First-principles data

ordered LiCl0.75Br0.25 in Cmmm, no. 65, ε_[100] = -1%, uniaxial; PBE (remark: without LO-TO splitting); top zone-centre optical mode: 398 cm⁻¹
MgZn3Se4 in Pm-3m; PBE; frequency of the lowest Γ-point optical mode (negative values denote imaginary frequencies): 30.45 cm⁻¹
In7AlP6Sb2 in Pm; HSE06; calculated band gap: 0.4 eV
Sr2RuNbO6 in P4/mmm, no. 123, pressure: 1.5 GPa; revPBE; total magnetic moment per atom: 0.0 μ_B/atom
RbYCdN2 in P-4m2; PBEsol; volume: 23 Å³ per atom
Be3ZnO4 in Pm, no. 6; PBE (remark: doubtful: it includes the strain energy of another functional's geometry); ΔHf: -2.3 eV per atom
Ag2CdGeSe4 in P1, no. 1; PBEsol; volume: 26 Å³ per atom
TiMoS4 in Pm, no. 6; LDA; DOS within ~0.2 eV of EF: 0.581 states/eV per atom